crystal & functional & remark & formation energy (gas-phase references: CH₄, H₂O, H₂) [eV] \\
\hline
adsorbed CHOH on Ir(111) & r²SCAN+rVV10//rev-vdW-DF2 & the same calculation in rev-vdW-DF2 missed its lab check & 0.97 \\